1. bare α-quartz SiO2(0001), closed by siloxane bridges, band of the Si-N stretch of N bonded to two C and two Si (mixed with the N-C stretch of CH2 bonded to C and N; one mode per cell) at the reacting site after the step Hf(NEtMe)4 → Hf(NEtMe)3* + NEtMe*, cell area 1.4 nm²: r2SCAN+rVV10 (remark: the product may have lower forms) mean length of the stretching bonds 1.840 Å, Cartesian force constant between the bond's two atoms (along the bond) 9.5 eV/Å²
2. InGaZnO4 (amorphous, quench rate = 3 K/ps), O atom (bonded to 3 Ga; 2.54 Å from the defect) at an O vacancy (charge +2; the missing O was bonded to 2 Ga and 1 Zn; nearest metals Ga at 1.9 Å, Ga at 2.0 Å, Zn at 2.7 Å, Zn at 2.8 Å and Zn at 3.2 Å): LAK on r2SCAN geometries (remark: such values missed their lab check; a learned potential made the glass) quadrupole coupling C_Q of ¹⁷O 4.75 MHz
3. hydroxylated m-HfO2(001) slab with 7.6 bridge-bonded OH per nm² of surface, C atom (in C5H7O2; bonded to 3 H and C; one of 2 alike) of reacted acetylacetone (enol) (split into C5H7O2 (on Hf) and H (on O)), at a coverage of 0.95/nm²: PBEsol ΔSCF on r2SCAN+rVV10 geometries (remark: not checked against measurements; other products may be lower) core-level C 1s binding-energy shift (relative to C bonded to 3 H and C in gaseous Hacac, 1.50 Å from its heavy neighbour) -1.06 eV
4. W_3 on β-Si3N4(10-10) (4.5 NH2 nm⁻² and 4.5 NH nm⁻²), unreacted on the surface: r2SCAN+rVV10 (remark: this method missed its lab check; may include a change of the surface itself; rests on an intact structure that is metastable against reacting with the surface; the flat form isn't level) energy of the heaped or upright form less the flat-lying form -0.58 eV
5. gas-phase DEA channel IrF(NH2) + e⁻ → IrF + NH2⁻: ωB97M-V//ωB97X-D3(BJ) (remark: not checked against measurements; includes a large, rough spin-orbit shift; a ground state's spin is unsure) thermochemical threshold energy at 0 K 2.95 eV
6. Cu/Cu(111), single adatom at a B-type step with alternating Cu and Zn edge atoms: transition-state theory on r2SCAN+rVV10 (remark: this method missed its lab check on barriers; the added element's arrangement is assumed; the prefactor is assumed, and may be tenfold off) rate per path of descending the step by exchange (25 °C) 1.2e+10 s⁻¹, rate per path of descending the step by exchange (100 °C) 3.4e+10 s⁻¹
7. GaN, titanium in an interstitial position, charge +2, spin 1, about C3v symmetry, nucleus: Ga with 4 N at 1.90 to 2.03 Å and 1 Ti at 2.65 Å, 2.65 Å from the atom with the most spin, mean of 3 alike: PBEsol on HSE06 geometries net spin on the atom (in its Voronoi cell) 0.018 electrons
8. an isolated pair of neutral Cu and La atoms, lowest electronic state found, classical scattering by the repulsive part of the potential, by centre-of-mass energy: scalar-relativistic CCSD(T) (remark: not checked against measurements; less sure, as one determinant describes the pair poorly) momentum-transfer cross section (at 100 eV) 4.29 Å², momentum-transfer cross section (at 300 eV) 2.77 Å², momentum-transfer cross section (at 1000 eV) 1.59 Å², momentum-transfer cross section (at 3000 eV) 0.847 Å²
9. C11b MoSi2(110)/Cl/C11b MoSi2(110) junction with 2.8 Cl atoms/nm², bottom-to-top order, close-packed directions parallel: DFT-PBEsol (remark: the same calculation in r2SCAN missed its lab check; an idealized interface; the parted faces rebuild) work of separation (at the weakest cut) 3.00 J/m²
10. Si, substitutional lanthanum dopant, atoms exchanged with reservoirs of the pure elements: DFT-HSE06 (remark: not converged with the cell's size; a hybrid suits this metal reservoir poorly; not checked against measurements) formation energy with Fermi level in mid gap 2.61 eV, most stable charge with Fermi level in mid gap 0.00 e, formation energy with Fermi level at valence band top (charge +1) 2.05 eV, formation energy with Fermi level at valence band top (charge 0) 2.61 eV
11. the aqueous cleavage of the Si-O bond of Si(CH3)(OH)2-OSiH3 (a cluster model of a low-k organosilicate) by two HF, 3 further explicit waters, etchant at 1 mol/L, its parts already together, associative path: PBE0-D3(BJ)/SMD//B3LYP-D4 (remark: this method missed its lab check) Gibbs energy of the reactant complex relative to the separated reactants (25 °C) 21.5 kJ/mol, Gibbs energy of the first transition state relative to the separated reactants (Si-F forms, 25 °C) 72.2 kJ/mol, Gibbs energy of the first intermediate relative to the separated reactants (adduct, 25 °C) 57.3 kJ/mol, Gibbs energy of the second transition state relative to the separated reactants (3 H transfers, 25 °C) 59.5 kJ/mol, Gibbs energy of the second intermediate relative to the separated reactants (adduct, 25 °C) 51.1 kJ/mol, Gibbs energy of the product complex relative to the separated reactants (25 °C) 11.5 kJ/mol
12. Si-H cleavage reaction between the OH⁻ anion and SiGe in aqueous media (cluster model: Si(GeH3)(SiH3)2-H), 3 added explicit waters, c(etchant) = 1 mol/L, associative path instead of the lowest path located: LC-ωPBE-D3(BJ)/SMD//B3LYP-D4 (remark: this method missed its lab check) Gibbs energy barrier at 25 °C (largest rise from the reactants or any minimum reached first) 89.6 kJ/mol
13. reaction Ru(C2H5)Cp(CO)2* → Ru(C2H4)Cp(CO)2* + H* on Ru(0001) precovered with 10.1 H per nm², surface cell area 1.59 nm²: harmonic transition-state theory on rev-vdW-DF2 (remark: this method missed its lab check on clean surfaces' barriers; the search may have missed a lower arrangement of the layer; may be too fast, as any rise to the separated fragments isn't counted) log10 of the forward rate constant in s⁻¹ (200 °C) 5.3, log10 of the forward rate constant in s⁻¹ (300 °C) 6.5, log10 of the forward rate constant in s⁻¹ (400 °C) 7.3, log10 of the reaction probability per collision from the gas (300 °C, if the layer doesn't block it) 0.0
14. CH3CH2CH* → CH3CH2C* + H* on N/Ti-terminated TiN(100): RPBE//rev-vdW-DF2 activation barrier from the adsorbed reactant 1.04 eV
15. gas-phase reaction MoCl5(OEt) → MoCl5 + OEt: a collision-limit estimate on PBE0-D3(BJ) (remark: not checked against measurements) log10 of an upper bound on the high-pressure rate constant in s⁻¹ (200 °C) 0.3, log10 of an upper bound on the high-pressure rate constant in s⁻¹ (300 °C) 3.8, log10 of an upper bound on the high-pressure rate constant in s⁻¹ (400 °C) 6.2
16. gas-phase reaction cyclo[C(CH(CH3)2)CH2CH2C(CH3)CHCH] → cyclo[C(C(CH3)2)CH2CHC(CH3)CHCH] + H2: rev-vdW-DF2//PBE0-D3(BJ) (remark: the same calculation in ωB97M-V missed its lab check on main-group barriers) activation enthalpy at 298 K (one step) 382.2 kJ/mol